Simulation summary

r²SCAN gives tetragonal ordered CuGa0.5Al0.5Se2 [I-4, #82] an effective hole mass mh* along the direction of largest mass of 0.96 mₑ, a splitting between the top two valence bands at the VBM of 0.12 eV, a smallest vertical gap to the next band up among states near the conduction band edge of 1.08 eV, a closest approach in energy of the top valence band to the next lower band around the VBM of 0.04 eV and a larger of the average electron and hole effective masses of 0.81 mₑ. r²SCAN predicts that rhombohedral ordered Ga1.5Al0.5O3 [R3, #146] has an effective hole mass mh* along the direction of largest mass of 2.35 mₑ, a splitting between the top two valence bands at the VBM of 0.21 eV, a smallest vertical gap to the next band up among states near the conduction band edge of 3.41 eV and a closest approach in energy of the top valence band to the next lower band around the VBM of 0.06 eV. r2SCAN+rVV10 gives orthorhombic Mn3SeS2 [Immm, #71] an effective hole mass mh* along the direction of largest mass of 1.14 mₑ, a splitting between the top two valence bands at the VBM of 0.10 eV, a smallest vertical gap to the next band up among states near the conduction band edge of 0.07 eV and a closest approach in energy of the top valence band to the next lower band around the VBM of 0.06 eV. r2SCAN+rVV10 gives spinel MgLu2Se4 an effective hole mass mh* along the direction of largest mass of 0.89 mₑ, a splitting between the top two valence bands at the VBM of 0.00 eV, a smallest vertical gap to the next band up among states near the conduction band edge of 0.51 eV and a closest approach in energy of the top valence band to the next lower band around the VBM of 0.00 eV. r²SCAN gives orthorhombic sodium aurate (NaAuO2) [Cmcm, #63] an effective hole mass mh* along the direction of largest mass of 4.47 mₑ, a splitting between the top two valence bands at the VBM of 0.18 eV, a smallest vertical gap to the next band up among states near the conduction band edge of 0.00 eV, a closest approach in energy of the top valence band to the next lower band around the VBM of 0.01 eV, an energy separation between the CBM and the opposite-spin conduction band edge of 0.00 eV and an energy separation between the VBM and the opposite-spin valence band edge of 0.00 eV. r²SCAN gives GeSi [P-6m2] an effective hole mass mh* along the direction of largest mass of 0.53 mₑ, a hole density-of-states effective mass of 0.57 mₑ, a splitting between the top two valence bands at the VBM of 0.00 eV, a closest approach in energy of the top valence band to the next lower band around the VBM of 0.00 eV and a complexity factor Nv*K* for electrons of 12.0. r2SCAN+rVV10 gives CsYHgSe3 [Cmcm] an effective hole mass mh* along the direction of largest mass of 4.62 mₑ, a splitting between the top two valence bands at the VBM of 0.13 eV, a smallest vertical gap to the next band up among states near the conduction band edge of 0.73 eV and a closest approach in energy of the top valence band to the next lower band around the VBM of 0.06 eV. r²SCAN gives hexagonal Tl3SbO4 [P6_3, #173] an effective hole mass mh* along the direction of largest mass of 3.43 mₑ, a splitting between the top two valence bands at the VBM of 0.11 eV, a smallest vertical gap to the next band up among states near the conduction band edge of 0.50 eV, a closest approach in energy of the top valence band to the next lower band around the VBM of 0.03 eV, an energy separation between the CBM and the opposite-spin conduction band edge of 0.00 eV and an energy separation between the VBM and the opposite-spin valence band edge of 0.00 eV. r²SCAN gives monoclinic lead mercury bromide (PbHgBr4) [C2/m, #12] an effective hole mass mh* along the direction of largest mass of 2.05 mₑ, a splitting between the top two valence bands at the VBM of 0.47 eV, a smallest vertical gap to the next band up among states near the conduction band edge of 1.66 eV, a closest approach in energy of the top valence band to the next lower band around the VBM of 0.35 eV, a r2SCAN mean effective mass m* of the heavier carrier type of 1.37 mₑ and an electron–hole mass asymmetry at the r²SCAN level (larger mean mass divided by smaller) of 2.45. r2SCAN+rVV10 predicts that monoclinic NbS2Br2 [C2/m, #12] has an effective hole mass mh* along the direction of largest mass of 10.1 mₑ, a splitting between the top two valence bands at the VBM of 1.07 eV, a smallest vertical gap to the next band up among states near the conduction band edge of 0.48 eV, a closest approach in energy of the top valence band to the next lower band around the VBM of 0.73 eV, a lightest in-plane electron effective mass of 0.79 mₑ and an in-plane electron mass anisotropy m*_max/m*_min of 1.7. r2SCAN+rVV10 predicts that orthorhombic sodium silver selenide (NaAgSe) [Pnma, #62] has an effective hole mass mh* along the direction of largest mass of 3.76 mₑ, a splitting between the top two valence bands at the VBM of 0.16 eV, a smallest vertical gap to the next band up among states near the conduction band edge of 1.45 eV, a closest approach in energy of the top valence band to the next lower band around the VBM of 0.07 eV and a larger of the average electron and hole effective masses of 0.53 mₑ. r²SCAN gives rhombohedral GST124 (GeSb2Te4) [R3m, #160] an effective hole mass mh* along the direction of largest mass of 0.89 mₑ, a hole density-of-states effective mass of 0.30 mₑ, a splitting between the top two valence bands at the VBM of 1.30 eV, a closest approach in energy of the top valence band to the next lower band around the VBM of 0.60 eV and a complexity factor Nv*K* for electrons of 21.2.